- ZrO2 [P42/nmc]: r2SCAN (remark: doubtful: it includes the strain energy of another functional's geometry) energy relative to the fluorite phase -25.76 meV atom⁻¹
- rutile hafnium dioxide: PBEsol (remark: doubtful) energy relative to the fluorite phase -13.01 meV atom⁻¹